First-principles data

- GeS2 glass, reaction S-S + HF → S-F + H-S of one molecule with one S-S bond, at one 2.05 Å bond picked as typical, with the attacked S bonded to 1 S and 1 Ge, and the leaving S to 2 S at an angle of 107° to the bond, before the molecule comes: r2SCAN+rVV10 (remark: a learned potential made the glass) Bader charge of the attacked S -0.34 e, Bader charge of the leaving S 0.02 e